Calculated properties

| Crystal | System | Theory | Remark | ΔE_seg from a substitutional site in bulk WSi₂ (negative = attractive) [eV] |
|---|---|---|---|---|
| Mg_Si substitutional defect at the (112) symmetric [11̄0]-tilt grain boundary in C11b WSi₂ | in the boundary plane on an Si site, 1 solute per 0.82 nm² | r²SCAN | not checked against measurements; the solute relaxes over 1 Å off that site | -0.54 |